r2SCAN+rVV10 gives melt-quenched amorphous 69.9ZnO–7.5Al$_2$O$_3$–14SiO$_2$–8.6SnO$_2$ (mol%) (remark: a learned potential made the glass) a vibrational specific heat (harmonic, T = 500 K) of 0.625 kJ/(kg K) and a vibrational specific heat (harmonic, T = 600 K) of 0.648 kJ/(kg K).
r2SCAN+rVV10 predicts that melt-quenched amorphous Ge$_{49}$Te$_{33}$Se$_{18}$ (remark: a learned potential made the glass) has a vibrational specific heat (harmonic, T = 500 K) of 0.268 kJ/(kg K) and a vibrational specific heat (harmonic, T = 600 K) of 0.269 kJ/(kg K).
r2SCAN+rVV10 predicts that melt-quenched amorphous Sb$_{11}$Ge$_{10}$Se$_{79}$ (remark: a learned potential made the glass) has a vibrational specific heat (harmonic, T = 500 K) of 0.295 kJ/(kg K) and a vibrational specific heat (harmonic, T = 600 K) of 0.297 kJ/(kg K).
r2SCAN+rVV10 gives melt-quenched amorphous Ag$_5$Se$_{95}$ (remark: a learned potential made the glass) a vibrational specific heat (harmonic, T = 100 K) of 0.231 kJ/(kg K), a vibrational specific heat (harmonic, T = 150 K) of 0.267 kJ/(kg K), a vibrational specific heat (harmonic, T = 200 K) of 0.283 kJ/(kg K), a vibrational specific heat (harmonic, T = 250 K) of 0.292 kJ/(kg K), a vibrational specific heat (harmonic, T = 300 K) of 0.297 kJ/(kg K) and a vibrational specific heat (harmonic, T = 400 K) of 0.303 kJ/(kg K).